1. short-circuited Ru(0001)/Pca2_1-Hf0.5Zr0.5O2(111)/Ru(0001) heterostructure, 6 cation planes thick, ordered alloy, hcp Ru strained to fit the film, abrupt single-domain model, polarization counted from cubic fluorite, with Zn in place of all the outermost cations and 1 O removed for each outermost cation at its top interface, polarized away from the top interface: r2SCAN+rVV10 (remark: the same calculation in HSE06 missed its lab check) electron barrier (interface that the polarization points away from) 2.95 eV, electron barrier (interface that the polarization points toward) 1.98 eV, hole barrier (interface that the polarization points away from) 1.62 eV, hole barrier (interface that the polarization points toward) 2.60 eV
2. shorted ferroelectric capacitor with P4mm PbZr0.5Ti0.5O3(001) meeting the terminal Ir plane of IrAl(001) at both interfaces, 17 cation planes thick, ending in (Zr,Ti)O2, ordered alloy, CsCl-type IrAl strained to fit the film, abrupt single-domain model: LDA on r2SCAN+rVV10 geometries (remark: the same calculation in HSE06 missed its lab check; the electrode is strained by up to 5.7%; sensitive to the k-mesh; carriers spilled into the film in r2SCAN+rVV10, so barriers and fields reflect a pinned band edge, not the interface) electron barrier (interface that the polarization points away from) 0.88 eV, electron barrier (interface that the polarization points toward) -0.26 eV, hole barrier (interface that the polarization points away from) 1.48 eV, hole barrier (interface that the polarization points toward) 2.62 eV
3. (0001)-oriented wurtzite Al0.67Sc0.33N between shorted (110)-oriented molybdenum electrodes, 8 cation planes thick, ordered alloy with zigzag chains of the rarer cation, bcc Mo strained to fit the film, abrupt single-domain model, with 1 N removed and 1 O added for each outermost cation at its top interface, polarized away from the top interface: RPBE on r2SCAN+rVV10 geometries (remark: the same calculation in HSE06 missed its lab check) electron barrier (interface that the polarization points away from) 0.87 eV, electron barrier (interface that the polarization points toward) 1.30 eV, hole barrier (interface that the polarization points away from) 2.19 eV, hole barrier (interface that the polarization points toward) 1.76 eV
4. short-circuited TiN(111)/AlN(0001)/TiN(111) capacitor with a wurtzite film and Ti-terminated electrodes, 8 cation planes thick, rock-salt TiN strained to fit the film, abrupt single-domain model, with 1 N added for each outermost cation at its top interface, polarized toward the top interface: LDA on r2SCAN+rVV10 geometries (remark: the same calculation in HSE06 missed its lab check) electron barrier (interface that the polarization points away from) 1.98 eV, electron barrier (interface that the polarization points toward) 2.84 eV, hole barrier (interface that the polarization points away from) 2.36 eV, hole barrier (interface that the polarization points toward) 1.51 eV
5. short-circuited W(110)/Pca2_1-Hf0.5Zr0.5O2(001)/W(110) heterostructure, thickness: 8 cation planes, alloy: ordered, electrodes: bcc W strained to the film, model: abrupt, single-domain, P reference: cubic fluorite, top interface: 100% Al on the outermost cation sites and 1/2 O removed per site, P direction: bottom to top: PBEsol on r2SCAN+rVV10 geometries (remark: the same calculation in HSE06 missed its lab check) electron barrier (interface that the polarization points toward) 1.40 eV
6. short-circuited W(110)/Pca2_1-ZrO2(001)/W(110) heterostructure, 8 cation planes thick, bcc W strained to fit the film, abrupt single-domain model, polarization counted from cubic fluorite, with 1/2 H added for each outermost cation at its top interface, polarized away from the top interface: HSE06 band edges on the r2SCAN+rVV10 line-up (remark: this method missed its lab check) electron barrier (interface that the polarization points away from) 1.97 eV, electron barrier (interface that the polarization points toward) 2.33 eV, hole barrier (interface that the polarization points away from) 3.59 eV, hole barrier (interface that the polarization points toward) 3.22 eV
7. short-circuited RuO2(100)/Hf0.5Zr0.5O2(001)/RuO2(100) capacitor with a polar Pca2_1 film and O-terminated electrodes, 8 cation planes thick, ordered alloy, rutile RuO2 strained to fit the film, abrupt single-domain model, polarization counted from cubic fluorite, with 1 O removed for each outermost cation at its top interface, polarized toward the top interface: RPBE on r2SCAN+rVV10 geometries (remark: the same calculation in HSE06 missed its lab check; an electrode reconstructed) electron barrier (interface that the polarization points away from) 3.18 eV, electron barrier (interface that the polarization points toward) 2.15 eV, hole barrier (interface that the polarization points away from) 0.99 eV, hole barrier (interface that the polarization points toward) 2.02 eV
8. short-circuited Mo(110)/Pca2_1-ZrO2(001)/Mo(110) heterostructure, 8 cation planes thick, bcc Mo strained to fit the film, abrupt single-domain model, polarization counted from cubic fluorite, with 1/2 O added for each outermost cation at its top interface, polarized toward the top interface: r2SCAN+rVV10 (remark: the same calculation in HSE06 missed its lab check) electron barrier (interface that the polarization points away from) 1.41 eV, electron barrier (interface that the polarization points toward) 1.37 eV, hole barrier (interface that the polarization points away from) 3.00 eV, hole barrier (interface that the polarization points toward) 3.04 eV